DFT results

Li<sub>4</sub>S<sub>5</sub>Zn<sub>3</sub>(001) surface [I-4m2]; DFT-r2SCAN; surface energy: 0.74 J/m²
Ca3ErSc7ThO16 [P21, #4]; DFT-r2SCAN (remark: 4f moments left out); net magnetic moment: 0.00 μB per atom
Al<sub>5</sub>Cu<sub>2</sub>Ni<sub>3</sub> [R-3m]; DFT-r2SCAN; volume: 12.1 Å³ per atom
C<sub>4</sub>Th<sub>3</sub>U(201) surface [Cmmm]; RPBE; adsorption energy of N by RPBE: -1.42 eV
Bi<sub>3</sub>Li<sub>3</sub>O<sub>12</sub>Te<sub>2</sub> [Ia-3d]; DFT-r2SCAN; shear modulus: 50 GPa; Young's modulus: 131 GPa
Cs2AgAsTe4 [Fddd], start: HSE06; GW (G₀W₀@HSE06); calculated band gap: 0.82 eV
O<sub>11</sub>Sr<sub>4</sub>Zr<sub>4</sub>(100) surface [Pm]; DFT-r2SCAN; surface energy: 1.28 J/m²
CuAl3PN5 [P21], (10-2) surface; r²SCAN+rVV10; surface energy: 2.14 J/m²